DFT results

When GaAlP2(1 1 2) surface in P-4m2 is calculated with the study of adsorption in HSE06+D4 (starting from r2SCAN's structures), the energy of adsorption of CO from the D4-corrected HSE06 hybrid functional is -0.72 eV.